First-principles data

Calculations on a C atom (in C6H14O3V; bonded to H, O and 2 C; one of 2 alike) of the adsorbed product of the step O-H* + VO(OiPr)3 → O-VO(OiPr)2* + iPrOH on α-cristobalite SiO2(101) with 4.9 single silanols per nm² (coverage 0.61 per nm²) with r2SCAN on r2SCAN+rVV10 geometries (remark: the product may have lower forms) yield a C Bader charge (ground state) of 0.45 e, a Bader charge on C in the core-hole state, including the charge of the hole of -0.58 e and an extra electrons in the adsorbate's Bader volumes with the core hole relative to the ground state (overestimate of charge transfer) of 0.12.